crystal; symmetry; case; functional; remark; result
chalcopyrite copper aluminum telluride; -; Ni incorporated on the Al sublattice (Ni_Al), dopant: Ni, 10%; MGGAC; -; "net spin magnetization integrated over the cell 2.985 μ_B; largest local spin magnetic moment μ_spin 1.286 μ_B"
cinnabar-type mercuric selenide; -; Mn incorporated on the Hg sublattice (Mn_Hg), 1 out of 12; PBEsol+SOC; -; "net spin magnetization integrated over the cell 4.997 μ_B; largest local spin magnetic moment μ_spin 4.219 μ_B; maximum absolute m_orb over all atomic sites 0.017 μ_B"
Sr2SbBr; R-3m; neutral Sb-site vacancy (V_Sb), 28-atom host supercell; r²SCAN; doubtful; "net spin magnetization integrated over the cell 0.249 μ_B; largest local spin magnetic moment μ_spin 0.003 μ_B"
NaRb2AsF6; Fm-3m; Mg incorporated on the Na sublattice (Mg_Na), 1 out of 4; LDA; doubtful; "net spin magnetization integrated over the cell 0.407 μ_B; largest local spin magnetic moment μ_spin 0.085 μ_B"
Ag3NO3Se; R3c; Br incorporated on the Se sublattice (Br_Se), 1 out of 4; r²SCAN; -; "net spin magnetization integrated over the cell 1 μ_B; largest local spin magnetic moment μ_spin 0.209 μ_B"
CoIrRu; I4mm; neutral Ru antisite on the Ir site (Ru_Ir), 27-atom host supercell; PBEsol; doubtful; "net spin magnetization integrated over the cell 9.982 μ_B; largest local spin magnetic moment μ_spin 1.052 μ_B"
Ga5Fe; I4/mcm; Si incorporated on the Ga sublattice (Si_Ga) (2-fold site), 1 out of 20; WC; doubtful; net spin magnetization integrated over the cell 1.02 μ_B
tetragonal perovskite barium titanium oxide; -; W incorporated on the Ti sublattice (W_Ti), 1 out of 8; HSE06; doubtful; "net spin magnetization integrated over the cell 0.500 μ_B; largest local spin magnetic moment μ_spin 0.141 μ_B"
beta-magnesium molybdate; -; Zn incorporated on the Mo sublattice (Zn_Mo) (site 2 of 2), 1 out of 4; PBEsol; doubtful: the cell isn't fully relaxed; "net spin magnetization integrated over the cell 4 μ_B; largest local spin magnetic moment μ_spin 0.986 μ_B"
ordered Hf0.25Zr0.75SSe; P1; neutral Se-site vacancy (V_Se) (site 4 of 4), 24-atom host supercell; r2SCAN+D3(BJ); doubtful: the moment doesn't fit the electron count, so bands are partly filled on this k-mesh; "net spin magnetization integrated over the cell 1.742 μ_B; largest local spin magnetic moment μ_spin 0.253 μ_B"
ordered Cs2AuAs0.5Sb0.5; Amm2; Ge incorporated on the Sb sublattice (Ge_Sb), 1 out of 4; r2SCAN+rVV10; -; "net spin magnetization integrated over the cell 1 μ_B; largest local spin magnetic moment μ_spin 0.227 μ_B"
tetragonal strontium titanium oxide; I4/mcm; Sc incorporated on the Sr sublattice (Sc_Sr), 1 out of 8; PBEsol; doubtful; "net spin magnetization integrated over the cell 0.141 μ_B; largest local spin magnetic moment μ_spin 0.013 μ_B"